Simulation summary

Crystal; Space group; System; Theory; Ionization potential (IP) [eV]
ZnAl2GeN4(102) surface; I-42m; -; r²SCAN; 5.34
Cd2OTe; I-42d; (102) surface; r²SCAN+rVV10; 5.44